Computed values

| compound | space group | method | depth of the opposite-spin VBM below the overall VBM [eV] | energy of the other spin channel's band edge above the conduction band minimum [eV] |
|---|---|---|---|---|
| Cs₂Co₃F₈ | C2/m | r2SCAN+U | 0.70 | 0.20 |
| EuP₅O₁₄ | P2₁/c | DFT-r2SCAN | 0.08 | 3.80 |